Simulation summary

Within PBEsol, Mg2Zn5O7 (Imm2) (Imm2 order with 43% unlike pairs) is found to have an energy relative to the Imm2 ordering with 29% unlike pairs of -2.551 meV atom⁻¹.